[DD-PBE0 on HSE06 geometries] ordered Hf₀.₅Zr₀.₅O₂ in Pc, #7, strontium–vacancy complex (Sr_{Hf}–v_{O}), polar orthorhombic phase, Hf and Zr in alternate (001) planes, charge -1, spin 1/2, on the O site with 2 Hf and 1 Zr at a mean 2.11 Å, about C1 symmetry, nucleus: Zr with 6 O at 2.03 to 2.24 Å, with the most spin: ⁹¹Zr quadrupole coupling constant CQ = -51.8 MHz, net unpaired spin inside the atomic Voronoi polyhedron = 0.321 electrons
[DD-PBE0 on HSE06 geometries] monoclinic ZrO₂ in P2₁/c, #14, tantalum–vacancy complex (Ta_{Zr}–v_{O}), charge 0, spin 1/2, on the O site with 4 Zr at a mean 2.21 Å, about C1 symmetry, nucleus: Zr with 7 O at 2.04 to 2.27 Å, 3.58 Å from the atom with the most spin (remark: not checked against measurements): ⁹¹Zr quadrupole coupling constant CQ = -22.1 MHz
[HSE06] ZrSiO4 in I41/amd, Al on Si's site next to a vacancy of O, charge +2, spin 1/2, about C1 symmetry, nucleus: Zr with 8 O at 2.11 to 2.31 Å, 2.18 Å from the atom with the most spin: ⁹¹Zr quadrupole coupling constant CQ = -20.8 MHz, quadrupolar asymmetry parameter ηQ = 0.42, net unpaired spin inside the atomic Voronoi polyhedron = -0.009 electrons, s-projected spin magnetization within the atom's PAW sphere = -0.002 electrons, p-orbital spin population in the atom's PAW sphere = -0.001 electrons, d-orbital spin population in the atom's PAW sphere = -0.008 electrons